formula; space group; theory; result
C15 LaRu2; Fd-3m; PBE+D3; "local spin moment on La 0.00 μB; local spin moment on Ru 0.00 μB"
Ge3La5; P6_3/mcm; HSE06; local spin moment on La 0.00 μB
dhcp La; P63/mmc; r2SCANh; local spin moment on La 0.00 μB
La5Si3; I4/mcm; optB86b-vdW; local spin moment on La 0.00 μB